First-principles data

an isolated pair of neutral Fe and Ru atoms (lowest electronic state found, relative to the separate atoms) was studied in scalar-relativistic Hartree-Fock (remark: not checked against measurements), where its two-body interaction energy at 2 Å separation equals 2.363 eV. the isolated neutral Co–Tl diatomic system (lowest electronic state found, relative to the separate atoms) was studied in scalar-relativistic LDA (remark: not checked against measurements; lacks spin-orbit coupling, which matters here), where its two-body interaction energy at 1.6 Å separation equals 10.32 eV, its two-body interaction energy at 1.8 Å separation equals 2.319 eV, its two-body interaction energy at 2 Å separation equals -0.888 eV, its two-body interaction energy at 2.2 Å separation equals -2.155 eV and its two-body interaction energy at 2.4 Å separation equals -2.664 eV. an isolated pair of neutral H and Kr atoms (lowest electronic state found, relative to the separate atoms) was studied in scalar-relativistic PBE0 (remark: not checked against measurements), where its two-body interaction energy at 0.25 Å separation equals 468.6 eV, its two-body interaction energy at 0.3 Å separation equals 314.5 eV, its two-body interaction energy at 0.35 Å separation equals 223.5 eV, its two-body interaction energy at 0.4 Å separation equals 165.3 eV, its two-body interaction energy at 0.45 Å separation equals 125.4 eV and its two-body interaction energy at 0.5 Å separation equals 96.43 eV. Within scalar-relativistic PBE0, the isolated neutral Cu–Ru diatomic system (lowest electronic state found, relative to the separate atoms) (remark: not checked against measurements) is found to have a two-body interaction energy at 0.7 Å separation of 567.2 eV, a two-body interaction energy at 0.8 Å separation of 327.3 eV, a two-body interaction energy at 0.9 Å separation of 197.4 eV, a two-body interaction energy at 1 Å separation of 121.7 eV, a two-body interaction energy at 1.1 Å separation of 75.48 eV and a two-body interaction energy at 1.2 Å separation of 46.81 eV. an isolated pair of neutral He and Ru atoms (lowest electronic state found, relative to the separate atoms) was studied in scalar-relativistic r2SCAN (remark: not checked against measurements), where its two-body interaction energy at 1.3 Å separation equals 3.643 eV, its two-body interaction energy at 1.4 Å separation equals 2.394 eV, its two-body interaction energy at 1.5 Å separation equals 1.707 eV, its two-body interaction energy at 1.6 Å separation equals 1.354 eV, its two-body interaction energy at 1.8 Å separation equals 0.781 eV and its two-body interaction energy at 2 Å separation equals 0.453 eV. the isolated neutral Ag–Hf diatomic system (lowest electronic state found, relative to the separate atoms) was studied in scalar-relativistic ωB97M-V (remark: not checked against measurements; lacks spin-orbit coupling, which matters here), where its two-body interaction energy at 1.1 Å separation equals 149.4 eV, its two-body interaction energy at 1.2 Å separation equals 95.07 eV, its two-body interaction energy at 1.3 Å separation equals 61.03 eV, its two-body interaction energy at 1.4 Å separation equals 39.25 eV, its two-body interaction energy at 1.5 Å separation equals 25.32 eV and its two-body interaction energy at 1.6 Å separation equals 16.36 eV. the isolated neutral Tc–Cd diatomic system (lowest electronic state found, relative to the separate atoms) was studied in scalar-relativistic MP2 (remark: not checked against measurements), where its two-body interaction energy at 0.9 Å separation equals 348.7 eV, its two-body interaction energy at 1 Å separation equals 218.8 eV, its two-body interaction energy at 1.1 Å separation equals 141.7 eV, its two-body interaction energy at 1.2 Å separation equals 93.65 eV, its two-body interaction energy at 1.3 Å separation equals 62.25 eV and its two-body interaction energy at 1.4 Å separation equals 41.79 eV. Within scalar-relativistic CCSD(T), an isolated pair of neutral In and Hf atoms (lowest electronic state found, relative to the separate atoms) (remark: not checked against measurements; lacks spin-orbit coupling, which matters here) is found to have a two-body interaction energy at 2 Å separation of 4.028 eV, a two-body interaction energy at 2.4 Å separation of -0.563 eV and a two-body interaction energy at 2.6 Å separation of -1.265 eV. the isolated neutral P–Se diatomic system (lowest electronic state found, relative to the separate atoms) was studied in scalar-relativistic r2SCAN (remark: not checked against measurements), where its two-body interaction energy at 0.5 Å separation equals 1031.5 eV, its two-body interaction energy at 0.6 Å separation equals 577.0 eV, its two-body interaction energy at 0.7 Å separation equals 335.1 eV, its two-body interaction energy at 0.8 Å separation equals 207.6 eV, its two-body interaction energy at 0.9 Å separation equals 134.9 eV and its two-body interaction energy at 1 Å separation equals 89.47 eV. an isolated pair of neutral Si and Cs atoms (lowest electronic state found, relative to the separate atoms) was studied in scalar-relativistic CCSD(T) (remark: not checked against measurements), where its two-body interaction energy at 0.7 Å separation equals 520.5 eV, its two-body interaction energy at 0.8 Å separation equals 328.9 eV, its two-body interaction energy at 0.9 Å separation equals 219.1 eV, its two-body interaction energy at 1 Å separation equals 152.4 eV, its two-body interaction energy at 1.1 Å separation equals 108.3 eV and its two-body interaction energy at 1.2 Å separation equals 76.84 eV. the isolated neutral Ar–Ca diatomic system (lowest electronic state found, relative to the separate atoms) was studied in scalar-relativistic LDA (remark: not checked against measurements), where its two-body interaction energy at 3 Å separation equals 0.089 eV, its two-body interaction energy at 3.25 Å separation equals 0.027 eV, its two-body interaction energy at 3.5 Å separation equals -0.010 eV, its two-body interaction energy at 3.75 Å separation equals -0.029 eV and its two-body interaction energy at 4 Å separation equals -0.037 eV. Within scalar-relativistic CCSD(T), an isolated pair of neutral He and Hf atoms (lowest electronic state found, relative to the separate atoms) (remark: not checked against measurements; lacks spin-orbit coupling, which matters here) is found to have a two-body interaction energy at 0.6 Å separation of 137.6 eV, a two-body interaction energy at 0.7 Å separation of 82.31 eV, a two-body interaction energy at 0.8 Å separation of 51.68 eV, a two-body interaction energy at 0.9 Å separation of 33.37 eV, a two-body interaction energy at 1 Å separation of 21.73 eV and a two-body interaction energy at 1.1 Å separation of 14.12 eV. the isolated neutral Li–Tl diatomic system (lowest electronic state found, relative to the separate atoms) was studied in scalar-relativistic PBE0 (remark: not checked against measurements; lacks spin-orbit coupling, which matters here), where its two-body interaction energy at 2.2 Å separation equals -0.106 eV and its two-body interaction energy at 2.4 Å separation equals -0.468 eV. the isolated neutral Co–Ni diatomic system (lowest electronic state found, relative to the separate atoms) was studied in scalar-relativistic ωB97M-V (remark: not checked against measurements), where its two-body interaction energy at 1.2 Å separation equals 25.36 eV, its two-body interaction energy at 1.3 Å separation equals 15.34 eV, its two-body interaction energy at 1.4 Å separation equals 8.899 eV, its two-body interaction energy at 1.5 Å separation equals 5.030 eV, its two-body interaction energy at 1.6 Å separation equals 2.777 eV and its two-body interaction energy at 1.8 Å separation equals 0.174 eV. Within scalar-relativistic Hartree-Fock, the isolated neutral F–Mo diatomic system (lowest electronic state found, relative to the separate atoms) (remark: not checked against measurements) is found to have a two-body interaction energy at 0.2 Å separation of 7230.4 eV, a two-body interaction energy at 0.25 Å separation of 4520.3 eV, a two-body interaction energy at 0.3 Å separation of 2947.7 eV, a two-body interaction energy at 0.35 Å separation of 2004.3 eV, a two-body interaction energy at 0.4 Å separation of 1417.7 eV and a two-body interaction energy at 0.45 Å separation of 1036.1 eV. Within scalar-relativistic Hartree-Fock, the isolated neutral Pd–Tl diatomic system (lowest electronic state found, relative to the separate atoms) (remark: not checked against measurements; lacks spin-orbit coupling, which matters here) is found to have a two-body interaction energy at 1.1 Å separation of 202.6 eV, a two-body interaction energy at 1.2 Å separation of 132.9 eV, a two-body interaction energy at 1.3 Å separation of 88.42 eV, a two-body interaction energy at 1.4 Å separation of 59.03 eV, a two-body interaction energy at 1.5 Å separation of 38.55 eV and a two-body interaction energy at 1.6 Å separation of 24.87 eV. the isolated neutral He–Ne diatomic system (lowest electronic state found, relative to the separate atoms) was studied in scalar-relativistic ωB97M-V (remark: the same calculation in r2SCAN missed its lab check on noble gases' repulsion below 80 eV), where its two-body interaction energy at 0.05 Å separation equals 4237.9 eV, its two-body interaction energy at 0.07 Å separation equals 2733.2 eV, its two-body interaction energy at 0.1 Å separation equals 1661.7 eV, its two-body interaction energy at 0.125 Å separation equals 1185.9 eV, its two-body interaction energy at 0.15 Å separation equals 880.5 eV and its two-body interaction energy at 0.2 Å separation equals 521.3 eV. the isolated neutral Y–Ta diatomic system (lowest electronic state found, relative to the separate atoms) was studied in scalar-relativistic PBE0 (remark: not checked against measurements), where its two-body interaction energy at 0.8 Å separation equals 582.8 eV, its two-body interaction energy at 0.9 Å separation equals 357.5 eV and its two-body interaction energy at 1 Å separation equals 221.4 eV. the isolated neutral N–Ag diatomic system (lowest electronic state found, relative to the separate atoms) was studied in scalar-relativistic r2SCAN (remark: not checked against measurements), where its two-body interaction energy at 0.45 Å separation equals 916.0 eV, its two-body interaction energy at 0.5 Å separation equals 680.3 eV, its two-body interaction energy at 0.6 Å separation equals 373.3 eV, its two-body interaction energy at 0.7 Å separation equals 208.1 eV, its two-body interaction energy at 0.8 Å separation equals 120.3 eV and its two-body interaction energy at 0.9 Å separation equals 71.87 eV. Within scalar-relativistic ωB97M-V, the isolated neutral N–Sc diatomic system (lowest electronic state found, relative to the separate atoms) (remark: not checked against measurements) is found to have a two-body interaction energy at 0.9 Å separation of 35.07 eV, a two-body interaction energy at 1 Å separation of 18.34 eV, a two-body interaction energy at 1.1 Å separation of 8.787 eV, a two-body interaction energy at 1.2 Å separation of 3.136 eV, a two-body interaction energy at 1.3 Å separation of -0.281 eV and a two-body interaction energy at 1.4 Å separation of -2.279 eV. the isolated neutral B–Ca diatomic system (lowest electronic state found, relative to the separate atoms) was studied in scalar-relativistic PBE0 (remark: not checked against measurements), where its two-body interaction energy at 0.8 Å separation equals 68.46 eV, its two-body interaction energy at 0.9 Å separation equals 41.73 eV, its two-body interaction energy at 1 Å separation equals 25.92 eV, its two-body interaction energy at 1.1 Å separation equals 16.65 eV, its two-body interaction energy at 1.2 Å separation equals 11.17 eV and its two-body interaction energy at 1.3 Å separation equals 7.773 eV. Within scalar-relativistic CCSD(T), the isolated neutral Ca–Rh diatomic system (lowest electronic state found, relative to the separate atoms) (remark: not checked against measurements; less sure, as one determinant describes the pair poorly) is found to have a two-body interaction energy at 1.8 Å separation of -0.265 eV and a two-body interaction energy at 2 Å separation of -1.031 eV. the isolated neutral S–Nb diatomic system (lowest electronic state found, relative to the separate atoms) was studied in scalar-relativistic PBE0 (remark: not checked against measurements), where its two-body interaction energy at 1.8 Å separation equals -3.082 eV and its two-body interaction energy at 2 Å separation equals -5.050 eV. the isolated neutral Ge–Ir diatomic system (lowest electronic state found, relative to the separate atoms) was studied in scalar-relativistic PBE0 (remark: not checked against measurements; lacks spin-orbit coupling, which matters here), where its two-body interaction energy at 1 Å separation equals 186.9 eV, its two-body interaction energy at 1.1 Å separation equals 116.6 eV, its two-body interaction energy at 1.2 Å separation equals 71.76 eV, its two-body interaction energy at 1.3 Å separation equals 43.45 eV, its two-body interaction energy at 1.4 Å separation equals 25.40 eV and its two-body interaction energy at 1.5 Å separation equals 13.86 eV.